crystal & space group & case & functional & remark & result \\
\hline
gas-phase dissociative electron attachment e⁻ + Hf(OMe)3(SMe) → Hf(OMe)3 + SMe⁻ & - & - & r²SCAN-D4//ωB97X-D3(BJ) & not checked against measurements & thermodynamic threshold (T = 0 K) 2.06 eV \\
Ge(100)-(2×1), with one H on each dimer atom & - & etch step (*Ge)GeF3 + HCl(g) → *GeH + GeClF3(g) (HCl breaking the last Ge-Ge back bond; once the site has reacted with 2 HF), 1.28 nm² cell & r²SCAN+rVV10 & its k-points omit Γ, so the gap may be too wide; may include the relief of strain in an etched pit; other bonds change too & vacuum-aligned highest occupied level of the product slab, free of gaseous products -4.81 eV; E_LUMO of the reacted slab (E_vac = 0, any gas product removed) -3.44 eV \\
amorphous Ta2O5 with 4.7 OH per 100 Å² of surface & - & Mo(CO)6 adsorbed, 1.27 nm² of surface per supercell & ωB97M-V//r²SCAN+rVV10 & not checked against measurements; one patch of a glass that a learned potential made; the slab has a lower form & energy of molecular adsorption, with negative values meaning bound -0.86 eV \\
the reaction CHCHCHCHC(C)O* → CCHCHCHC(C)O* + H* on Ir(211) & - & - & harmonic transition-state theory on r²SCAN+rVV10//rev-vdW-DF2 & the same calculation in rev-vdW-DF2 missed its lab check on barriers & decadic logarithm of the forward rate coefficient in s⁻¹ at 200 °C 5.5; decadic logarithm of the forward rate coefficient in s⁻¹ at 300 °C 6.8; decadic logarithm of the forward rate coefficient in s⁻¹ at 400 °C 7.7; log10 of the reverse rate constant in s⁻¹ at 300 °C, per site at unit coverages 5.1 \\
bare TiSi2 (001) substrate (C54 phase) & - & surface Si atom (bonded to 2 Si and 3 Ti, and to O of the adsorbate; level with the adsorbate-free surface's top heavy atom) beside intact adsorbed acetone, surface coverage 0.64 nm⁻² & r²SCAN on r²SCAN+rVV10 geometries & the thin slab distorts; the surface is metastable, as it has a lower form & Bader atomic charge q(Si) in the electronic ground state 0.17 e; Bader charge on core-ionised Si, counting the hole's positive charge -0.35 e \\
β-Si3N4 & - & C_i, charge +2, Cs symmetry, local vibrational mode: the 2nd highest of 2, in a phonon gap & RPBE at r²SCAN's lattice & its lab check passed, but had no case like this; the structure may be metastable in r2SCAN; may lie within the host's longitudinal optical band & ν_harm 740 cm^-1 \\
the reaction AlH2(Cp)* → AlH2* + (Cp)* on Al-terminated RuAl(100) & - & - & rev-vdW-DF2 & this method puts whole depositions too far uphill & energy change of the surface reaction, each species adsorbed on its own 0.15 eV \\
a free-standing (210) film of 6 cation layers cut from brookite (Pbca) TiO2 & - & indexed on a 9.2 × 5.4 × 5.1 Å cell, bare & one-shot HSE06 on r²SCAN+rVV10 orbitals and geometries & not checked against measurements; the k-mesh can miss a band edge & average ionization potential of the two surfaces 8.20 eV \\
diamond cubic Si & Fd-3m & C_Si-Cr_i associate, charge 0, spin 2, about Cs symmetry, nucleus: Si with 1 C at 1.91 Å and 3 Si at 2.37 to 2.42 Å, 3.8 Å from the atom with the most spin & HSE06 & the isotropic part lacks core polarization & ²⁹Si HFC Axx (principal value of smallest magnitude) -6.86 MHz; ²⁹Si hyperfine parameter A2 (principal values ordered by magnitude) -7.09 MHz; largest-magnitude principal value of the ²⁹Si hyperfine tensor -9.06 MHz \\
an adlayer of CN on Co/Si-terminated CoSi2(110) & - & 1.21 nm² cell & rev-vdW-DF2 & not checked against measurements & mean formation energy per adsorbate at 10.7 per nm², referenced to CH4(g), NH3(g) and H2(g) 2.88 eV; mean formation energy per adsorbate at 11.5 per nm², referenced to CH4(g), NH3(g) and H2(g) 3.02 eV; mean formation energy per adsorbate at 13.2 per nm², referenced to CH4(g), NH3(g) and H2(g) 3.25 eV \\
elementary step *HI → *H + *I on Mo(321) & - & - & harmonic transition-state theory on r²SCAN+rVV10//rev-vdW-DF2 & the same calculation in rev-vdW-DF2 missed its lab check on barriers; the saddle is mainly another motion than the bond's breaking & decadic logarithm of the forward rate coefficient in s⁻¹ at 200 °C 11.2; decadic logarithm of the forward rate coefficient in s⁻¹ at 300 °C 11.4; decadic logarithm of the forward rate coefficient in s⁻¹ at 400 °C 11.5; log10 of the reverse rate constant in s⁻¹ at 300 °C, per site at unit coverages -12.3; log10 γ at 300 °C, γ = reaction probability per gas-surface collision 0.0 \\
W(CO)3(N2) + CO dissociation channel of the isolated W(CO)4(N2) molecule & - & - & PBE0-D3(BJ)//ωB97X-D3(BJ) & not checked against measurements & energy required to break the bond at T = 0 K 2.00 eV \\
gaseous Ta(NEt)H3 & - & name: (ethylimido)trihydridotantalum & PBE0-D3(BJ)//ωB97X-D3(BJ) & not checked against measurements & VIE 9.57 eV; adiabatic ionization energy 9.13 eV; VEA 0.45 eV; EA_ad 0.68 eV; anion vertical detachment energy 1.03 eV \\
InGaZnO4 (amorphous, low density, 5.53 g/cm³) & - & Zn atom (bonded to 4 O; 3.58 Å from the defect) at an O vacancy holding one H (charge +1; as H on metal; the missing O was bonded to 2 In and 1 Ga; nearest metals Ga at 2.0 Å, In at 2.1 Å, In at 2.7 Å, Ga at 3.0 Å and Zn at 3.3 Å) & LAK on r²SCAN geometries & such values missed their lab check; a learned potential made the glass & nuclear quadrupole coupling constant C_Q of ⁶⁷Zn -25.8 MHz \\
wet-etch step in which aqueous H2F3⁻ breaks the Si-O bond of the SiO2 cluster model Si(OH)2F-OSiH3 & - & 3 additional explicit water molecules, 1 M etchant, associative mechanism & ωB97M-V/C-PCM//B3LYP-D4 & this method missed its lab check; the change with temperature is unreliable & log10(k_Eyring/s⁻¹) per bond at 80 °C with 1 mol/L etchant 5.0 \\
TiO2:Be (rutile, 1 Be_Ti + 1 V_O in 8 f.u.) & - & minimum-energy configuration among those tried, relaxed to σ = 0, SG P1, ideal rutile axes a ≤ b, one domain, 0 K, constant strain & r²SCAN+rVV10 with its own Born charges and ε∞ & this method missed its lab check; the cell is polar, so this may be a frozen ferroelectric's response; undoped rutile TiO2 comes out much too soft & static dielectric constant along a 43.3; static dielectric constant along b 46.0; static permittivity εc 50.4 \\
(110)-oriented Rh & - & - & r²SCAN+rVV10 & the slab's magnetism may be an artefact & workfunction 4.7 eV \\
NHNH_ad → 2 NH_ad on Cu(111) & - & - & harmonic transition-state theory on RPBE//rev-vdW-DF2 & - & decadic logarithm of the forward rate coefficient in s⁻¹ at 200 °C 3.9; decadic logarithm of the forward rate coefficient in s⁻¹ at 300 °C 5.5; decadic logarithm of the forward rate coefficient in s⁻¹ at 400 °C 6.5; log10 of the reverse rate constant in s⁻¹ at 300 °C, per site at unit coverages -1.2; log10 γ at 300 °C, γ = reaction probability per gas-surface collision -10.9 \\
amorphous Al2O3 with 7.2 OH per 100 Å² of surface & - & reaction SiH3(nBu) → SiH2(nBu)* + H* (SiH3(nBu) = butylsilane), 1.11 nm² of surface per supercell & optB88-vdW//r²SCAN+rVV10 & r2SCAN+rVV10 missed its lab check on barriers; one patch of a glass that a learned potential made; the slab has a lower form & saddle-point energy relative to the isolated reactants 0.06 eV \\
O in place of one Co atom in the top plane of the ferromagnetic Co(0001) surface & - & O moves off-site on relaxation & BEEF-vdW on rescaled rev-vdW-DF2 geometries & the same calculation in rev-vdW-DF2 missed its lab check on pure metals; metastable, as the impurity lies lower away from the site & substitutional formation energy (O from H2O(g) − H2(g), Co to ferromagnetic solid Co) 1.22 eV; segregation energy ΔE_seg referenced to a like site 4.0 Å beneath the surface (negative values favour this site) -1.94 eV \\
4-layer WS2 with AbA BaB AcA CaC stacking & - & stacking order: bottom → top, anions: uppercase & rev-vdW-DF2 & not checked against measurements & valence-band maximum (VBM) vs. vacuum above the slab -5.414 eV; conduction band edge Ec relative to the vacuum level on the upper side -4.309 eV \\
aqueous cleavage of the Si-O bond of Si(OH)3-OB(OH)3⁻ (a cluster model of borosilicate glass) by F⁻ & - & 3 additional explicit water molecules, 1 M etchant, associative mechanism & ωB97M-V/SMD//B3LYP-D4 & this method missed its lab check; continuum solvation is poor at so high a charge & electronic energy ΔE of the prereaction complex referenced to the free reactants -66.1 kJ mol⁻¹; electronic energy of the Si–F bond-forming first transition state with respect to the separated reactants -30.3 kJ mol⁻¹; electronic energy of INT1 (adduct) relative to the isolated reactants -35.4 kJ mol⁻¹; Eel(TS2, H transfer) − Eel(separated reactants) -7.5 kJ mol⁻¹; electronic energy of the addition intermediate Int2 relative to the separated-reactant asymptote -7.9 kJ mol⁻¹; electronic energy of the third transition state (Si–O bond breaking) with respect to the separated reactants -4.8 kJ mol⁻¹ \\
amorphous Ga-Zn oxide (Ga:Zn = 2:1) & - & Ga atom (bonded to 4 O at 1.81 to 1.89 Å), defect-free, quenched sample 2 & LAK on r²SCAN geometries & such values missed their lab check; a learned potential made the glass & C_Q (e²qQ/h) of ⁷¹Ga 15.5 MHz \\
amorphous indium gallium zinc oxide with an atomic ratio of In:Ga:Zn = 4:2:3 & - & Zn atom (bonded to 4 O; to 3 O without the defect; 3.88 Å from the defect) at an O vacancy holding one H (charge -1; as H on metal; the missing O was bonded to 2 In and 2 Zn; nearest metals Zn at 1.8 Å, Zn at 1.9 Å, In at 2.1 Å, In at 2.5 Å and Zn at 3.6 Å) & HSE06 on r²SCAN geometries & such values missed their lab check; a learned potential made the glass; it may ionize in a larger cell; metals trap two of the electrons, and in HSE06 such forms are almost never as stable as charge +1 & nuclear quadrupole coupling constant C_Q of ⁶⁷Zn 21.2 MHz \\
monoclinic (P21/c) ZrO2 with Si on 6.25% of the cation sites & - & clamped to the polar phase's (001) plane at -2% biaxial strain, in its own lowest orientation, one quasi-random Zr30Si2O64 cell & r²SCAN+rVV10 & the monoclinic phase is strongly distorted & effective coordination number of Si 4.0; mean bond length around Si 1.661 Å; effective coordination number of Zr 6.4; mean bond length around Zr 2.121 Å; effective coordination number of O 3.0; mean bond length around O 2.067 Å \\
amorphous indium gallium zinc oxide with an atomic ratio of In:Ga:Zn = 3:1:1 & - & O atom (bonded to 3 In and 1 Zn; 3.06 Å from the defect) at an O vacancy holding one H (charge -1; as H on metal; the missing O was bonded to 3 In and 1 Ga; nearest metals Ga at 1.7 Å, In at 2.4 Å, In at 2.6 Å, In at 2.9 Å and In at 3.4 Å) & r2SCAN & not checked against measurements; a learned potential made the glass; it may ionize in a larger cell; metals trap two of the electrons, and in HSE06 such forms are almost never as stable as charge +1; includes a lasting rearrangement of the glass; without the cell's charged background, about 0.2 eV higher per unit of positive charge; with the core hole its sign may differ & initial-state O 1s core-level shift (CLS) from the mean O binding energy in the defect-free film -0.32 eV; initial-state O 1s core-level binding energy shift relative to the same atom in the defect-free structure 0.00 eV \\
the gas-phase reaction In(nacnac) → In + nacnac & - & nacnac: N,N'-dimethyl-2,4-pentanediiminato & CCSD(T)//PBE0-D3(BJ) & not checked against measurements; spin-orbit coupling is treated only roughly & BDE at 298 K 328.9 kJ mol⁻¹ \\
electron-induced heterolytic cleavage CFI3 → CI3⁺ + F⁻ in the gas phase & - & - & B2GP-PLYP-D3(BJ)//ωB97X-D3(BJ) & not checked against measurements & thermodynamic threshold (T = 0 K) 8.11 eV \\
transition state of the gas-phase reaction Si(CH3)3(N(CH3)2) + cyclo[OSiH2OSiH2OSiH2OSiH2] → Si(CH3)3(OSiH2OSiH2OSiH2OSiH2N(CH3)2) & - & singlet path; second reactant: a molecular model of a siloxane ring of four Si; surface modeled: silica & ωB97X-D3(BJ) & - & unsigned imaginary frequency νi 100 cm^-1; q_Hirshfeld (first reactant fragment) 0.21 e \\
amorphous indium gallium zinc oxide with an atomic ratio of In:Ga:Zn = 2:1:3 & - & O atom (neighbours Zn at 2.03 Å (which has 4 O), Zn at 2.09 Å (4 O), In at 2.20 Å (4 O), In at 2.20 Å (6 O); 4.89 Å from the defect) at an O vacancy holding one H (charge 0; as H on metal; the missing O was bonded to 2 In and 1 Zn; nearest metals Zn at 1.8 Å, In at 2.1 Å, In at 2.3 Å, In at 3.4 Å and Zn at 3.4 Å) & HSE06 on r²SCAN geometries & a learned potential made the glass; it may ionize in a larger cell; this form is never the stable one in HSE06 & atomic s spin population ρs in the PAW sphere 0.007 electrons; p contribution to the atom's net spin in its projector augmented-wave (PAW) sphere 0.054 electrons \\
a-SiBCN containing 8 at.% H (Si28B24N54C8H10 cell) & - & reaction Si-C + H2 → Si-H + H-C of one molecule with one Si-C bond, site selected as typical, Si–C distance 1.96 Å, first shell of 3 N and 1 C for the attacked Si, 1 B and 3 Si for the leaving C, Si–C–neighbor angles 80°, 108°, 134° & PBE0-D3(BJ) on r²SCAN+rVV10 geometries & the same calculation in r2SCAN+rVV10 missed its lab check on reaction energies; the glass is a bond-switching model; other bonds change too; this glass's gap and easiest reactions may be those of defects & product-state energy with the free molecule plus empty glass as the zero of energy (negative = more stable) 0.31 eV \\
zinc-blende-type GaN alloyed with Sc at a cation fraction of 4.17% & - & unstressed, disorder represented by a single Ga46Sc2N48 quasirandom cell & HSE06 on r²SCAN+rVV10 geometries & this method missed its lab check & calculated band gap (counting any defect levels) 3.2 eV \\